At the RPA@r2SCAN level, Ta$_2$CoAl$_3$ (R$\bar{3}$m) shows an enthalpy of formation of -0.39 eV/atom. According to GGA-PBEsol, ZrPd2NiSi4 (Pm) has an enthalpy of formation of -0.58 eV/atom. According to r²SCAN, ordered InP$_{0.6}$As$_{0.4}$ (C2) has an enthalpy of formation of -0.38 eV/atom. At the RPA@r2SCAN level, KAgGaBO4 (I-4) shows an enthalpy of formation of -1.81 eV/atom.